DFT results

sinoite (Si2N2O), Fe on the Si site, charge -2, spin 2, about C1 symmetry, nucleus: Fe with 1 O at 1.88 Å and 3 N at 1.98 Å, part of the defect and with the most spin by PBEsol on HSE06 geometries => Voronoi atomic spin population ρ 3.424 electrons
Si-I, N–vacancy pair, charge 0, spin 1/2, about Cs symmetry, nucleus: Si with 4 Si at 2.36 Å, 5.92 Å from the atom with the most spin, mean of 2 alike by r2SCAN on HSE06 geometries => Voronoi atomic spin population ρ 0.017 electrons
4H-SiC, complex formed by P on the Si site and interstitial H, 4H polytype, charge +1, spin 1/2, on the hexagonal site of Si, about C3v symmetry, nucleus: C with 4 Si at 1.86 to 1.89 Å, 4.36 Å from the atom with the most spin, mean of 3 alike by r2SCAN on HSE06 geometries (remark: this charge is never the stable one) => Voronoi atomic spin population ρ 0.022 electrons
β-Si3N4, complex formed by Ti on the Si site and a vacant N site, charge -3, spin 1, on the N site with 3 Si at a mean 1.74 Å, about Cs symmetry, nucleus: Si with 3 N at 1.79 to 1.84 Å and 1 Ti at 2.48 Å, 2.48 Å from the atom with the most spin, mean of 2 alike by r2SCAN on HSE06 geometries (remark: the ground state is unsure) => Voronoi atomic spin population ρ 0.114 electrons